Calculated properties

Q: What does GGA-PBEsol give for ZnSe (+1.5% equibiaxial strain in (001), other strain components zero)?
A: The electron effective mass is 0.09 electron masses.
As measured, unstrained ZnSe (zincblende, F-43m) has an electron mass of 0.17 m_e (300 K, density-of-states).

Task: estimate the r²SCAN result for NaAsCO (R3m).
Answer: electron effective mass 0.67 electron masses

Q: What does GGA-PBEsol give for tetragonal Al2PSb (P-4m2) (remark: doubtful)?
A: The electron effective mass is 0.20 electron masses.

Q: What does GGA-PBEsol give for GeSiC2 (P-4m2) (+1% uniaxial strain along [001])?
A: The electron effective mass is 0.30 electron masses.

Q: What does TASK give for NaCl-type CsF (at 2 gigapascals)?
A: The electron effective mass is 0.57 electron masses.

Task: estimate the vdW-DF-cx result for LiNbO2 (P63/mmc) (at 16 GPa).
Answer: electron effective mass 1.51 electron masses

Task: estimate the GGA-PBEsol result for 3R-CuAlO2 (+0.75% [11-20] uniaxial strain).
Answer: electron effective mass 0.68 electron masses

Task: estimate the GGA-PBE result for NaCl-type CsBr.
Answer: electron effective mass 0.39 electron masses

Q: What does rev-vdW-DF2 give for hexagonal CdZnS2 (P63mc)?
A: The electron effective mass is 0.14 electron masses.

Q: What does mBJ give for rhombohedral Ga3AlAs4 (R3m)?
A: The electron effective mass is 0.11 electron masses.

Task: estimate the GGA-PBE result for trigonal BAlPSb (P3m1).
Answer: electron effective mass 0.27 electron masses

Task: estimate the GGA-PBEsol result for rhombohedral Al4PAs3 (R3m).
Answer: electron effective mass 0.31 electron masses

Task: estimate the PBEsol+D3(BJ) result for trigonal GaBPSb (P3m1) ((0001)-plane biaxial strain: +1%) (remark: doubtful).
Answer: electron effective mass 0.32 electron masses

Task: estimate the vdW-DF-cx result for cubic Rb2NaRhF6 (Fm-3m).
Answer: electron effective mass 1.95 electron masses

Task: estimate the LDA result for SnOS (P213) (remark: doubtful: the gap is so narrow that the bands may be inverted).
Answer: electron effective mass 0.07 electron masses

Q: What does r²SCAN give for cubic NaSbF6 (Fm-3m) (at 3 gigapascals)?
A: The electron effective mass is 0.86 electron masses.

Task: estimate the SCAN result for zinc-blende InP (F-43m) (-3% uniaxial strain along [001]).
Answer: electron effective mass 0.07 electron masses
Measurements on unstrained InP (F-43m) find an electron mass of 0.077 m_e (conductivity).

Task: estimate the GLLB-SC result for zinc-blende CdS (F-43m) (-0.75% biaxial strain in the (111) plane).
Answer: electron effective mass 0.17 electron masses
When unstrained CdS (phase not stated) is measured, the electron mass is 0.21 m_e (averaged effective mass).

Task: estimate the LDA result for wurtzite AlN (P63mc) (+2% biaxial strain in the (0001) plane, other dimensions held).
Answer: electron effective mass 0.31 electron masses

Task: estimate the r²SCAN result for rhombohedral ScInN2 (R3m).
Answer: electron effective mass 0.22 electron masses

Q: What does GGA-PBEsol give for trigonal Mg3P2 (P-3m1)?
A: The electron effective mass is 0.33 electron masses.

Q: What does revPBE give for NaCl (at 2 gigapascals)?
A: The electron effective mass is 0.40 electron masses.

Task: estimate the PW91 result for rock-salt SrS (Fm-3m) (+0.5% [001] uniaxial strain) (remark: doubtful).
Answer: electron effective mass 0.41 electron masses

Task: estimate the GFN1-xTB (tight binding) result for anatase TiO2 ((001)-plane biaxial strain: +2%) (remark: doubtful).
Answer: electron effective mass 1.14 electron masses
When unstrained TiO2 (anatase, I41/amd) is measured, the electron mass is 1 m_e (approximate).